Computed values

* splitting of adsorbed SiBr2I2 into adsorbed SiBrI2 and one bromine adatom on the silicon-terminated (210) face of HfSi (axis lengths b < c < a): rev-vdW-DF2 (remark: it probably has a faster way to split) length of the breaking Br-Si bond in the transition state 3.03 Å, imaginary frequency of the transition state (magnitude, rigid slab) 20 cm-1, net Bader charge of the adsorbate at the transition state -1.49 e, zero-point energy correction to the forward activation energy 0.00 eV